DFT results

Formula, System, Functional, Remark, Result
fluorine-passivated Si(100)-2×1 surface with a single F on every dimer atom, "C atom (in C2H5; bonded to 3 H and C) of reacted GaEt3 (split into C4H10FGa (with F from the slab, with no bond to the surface) and C2H5 (on Si)), at a coverage of 0.85/nm²", r2SCAN on r2SCAN+rVV10 geometries, other products may be lower, "Bader charge of C (ground state) 0.06 e; Bader charge of C (with the core hole, counting its charge) -1.11 e; adsorbate's gain of Bader electrons with the core hole (which overstates the charge transfer) 0.20"
bare Ru(0001), "C atom (in CH3S; bonded to 3 H and S) of reacted MeSH (split into CH3S (on Ru) and H (on Ru)), coverage 0.99 per nm²", r2SCAN on r2SCAN+rVV10 geometries, other products may be lower, "Bader charge of C (ground state) -0.12 e; Bader charge of C (with the core hole, counting its charge) -1.11 e; adsorbate's gain of Bader electrons with the core hole (which overstates the charge transfer) 0.70"
pristine molybdenum (110) substrate, "C atom (bonded to O and Mo; one of 3 alike) of intact adsorbed Mo(CO)6, at a coverage of 0.89/nm²", r2SCAN on r2SCAN+rVV10 geometries, "partly dissociated, with a bond stretched by over 18%", "Bader charge of C (ground state) 0.92 e; Bader charge of C (with the core hole, counting its charge) 0.27 e; adsorbate's gain of Bader electrons with the core hole (which overstates the charge transfer) 0.92; range of the initial-state C 1s shifts over the like atoms (highest less lowest) 0.18 eV"
α-cristobalite SiO2(101) with 4.9 single silanols per nm², "C atom (in C5H14InO; bonded to H, O and 2 C) of reacted InMe2(OiPr) (turned into C5H14InO (with H from the slab, on O)), coverage 0.61 per nm²", r2SCAN on r2SCAN+rVV10 geometries, other products may be lower, "Bader charge of C (ground state) 0.43 e; Bader charge of C (with the core hole, counting its charge) -0.58 e; adsorbate's gain of Bader electrons with the core hole (which overstates the charge transfer) 0.08"
"bare NiSi(010), in the setting Pnma, whose b is the shortest axis", "C atom (bonded to O and Mo, and to Ni of the surface) of intact adsorbed Mo(CO)6, coverage 0.89 per nm²", r2SCAN on r2SCAN+rVV10 geometries, "the thin slab distorts; the surface is metastable, as it has a lower form; at best metastable, as a reacted form is lower; a bond of the surface opens", "Bader charge of C (ground state) 0.43 e; Bader charge of C (with the core hole, counting its charge) -0.24 e; adsorbate's gain of Bader electrons with the core hole (which overstates the charge transfer) 1.11"
pristine surface of amorphous InGaZnO4, "C atom (bonded to 3 H and C; 0.7 Å above the adsorbate-free surface's top heavy atom) of intact adsorbed AlEt3, at a coverage of 0.86/nm²", r2SCAN on r2SCAN+rVV10 geometries, "one small patch, and a learned potential made the glass; at best metastable, as a reacted form is lower", "Bader charge of C (ground state) 0.01 e; Bader charge of C (with the core hole, counting its charge) -1.08 e; adsorbate's gain of Bader electrons with the core hole (which overstates the charge transfer) 0.17"
(-111)-oriented monoclinic HfO2 after surface hydroxylation (2.3 × 10¹⁴ terminal and 2.3 × 10¹⁴ bridging OH groups/cm²), "C atom (bonded to 3 H and Si; one of 3 alike) of intact adsorbed trimethyl(pyrrolidino)silane, at a coverage of 0.76/nm²", r2SCAN on r2SCAN+rVV10 geometries, -, "Bader charge of C (ground state) -0.74 e; Bader charge of C (with the core hole, counting its charge) -1.40 e; adsorbate's gain of Bader electrons with the core hole (which overstates the charge transfer) 0.09; range of the initial-state C 1s shifts over the like atoms (highest less lowest) 0.21 eV"
gaseous ethoxytrimethylsilane (SiMe3(OEt)), "C atom (bonded to 2 H, O and C), isolated molecular species", r2SCAN on r2SCAN+rVV10 geometries, -, "Bader charge of C (ground state) 0.62 e; Bader charge of C (with the core hole, counting its charge) -0.54 e"